DFT results

Compound	Space group	System	Functional	Result
GaN	-	As-on-N substitution next to a Sn-on-Ga substitution (AsN–SnGa)	HSE06	binding energy (positive if they attract) (As_N(0) + Sn_Ga(+1) → As_N–Sn_Ga(+1)) -0.13 eV
Ba2IrPtZn6(100)	Fm-3m	Ba2Zn2 termination above IrPtZn4 and, on the other side, IrPtZn4 termination above Ba2Zn2	r²SCAN	mean surface energy 1.00 J/m²; mean tensile surface stress averaged over directions 1.0 N/m
Sr2Mn3Bi2O2(110)	I4/mmm	Mn (out of Mn2O2) termination above Sr2MnBi2	r²SCAN	work function 3.73 eV
CsCl-type IrGa(111)	Pm-3m	half a layer of Ir termination above Ga	r²SCAN	surface energy 1.49 J/m²
Sr4MoO6	C2/c	(11-1) surface, ending in Sr2O2 over Sr	r²SCAN+U	moment within spheres of topmost atoms (Mo) 1.02 μB
LaTiGe	P4/nmm	neutral Ti vacancy, Ti-rich	r²SCAN	unrelaxed formation energy 2.16 eV; change of net moment 1.8 μB
NaLiB2N2H10	P-1	missing N atom (VN), chemical potentials from equilibrium with the compound's decomposition products, position 2i, (x, y, z) = (0.11, 0.76, 0.14)	r²SCAN with HSE06 band edges	formation energy with Fermi level in mid gap 1.03 eV
Co5Al4Si(110)	P4/mmm	Co5Al4Si termination above Co5Al4Si	r²SCAN	work function 4.97 eV